Task: estimate the PBEsol on r2SCAN geometries result for an Na atom inserted into amorphous TiN (largest-void insertion with ionic relaxation, mean of the per-site values) (remark: the same calculation in r2SCAN missed its lab check; a learned potential made the glass; the glass settled further at some sites; an estimate, as the glass settled further at some sites; single hops understate the barrier to diffusion).
Answer: solution energy at the saddle point of the lowest-barrier hop, relative to bulk Na 2.98 eV

Q: What does RPBE on r2SCAN geometries give for an Rh atom inserted into amorphous W2N (largest-void insertion with ionic relaxation, mean of the per-site values) (remark: the same calculation in r2SCAN missed its lab check; a learned potential made the glass; the glass settled further at some sites; an estimate, as the glass settled further at some sites; single hops understate the barrier to diffusion)?
A: The solution energy at the saddle point of the lowest-barrier hop, relative to bulk Rh is 1.70 eV.

Q: What does r²SCAN give for an Ta atom inserted into amorphous TiN (largest-void insertion with ionic relaxation, mean of the per-site values) (remark: this method missed its lab check; a learned potential made the glass; a lower path may be missing; an estimate, as the glass settled further at some sites; single hops understate the barrier to diffusion)?
A: The solution energy at the saddle point of the lowest-barrier hop, relative to bulk Ta is 2.20 eV.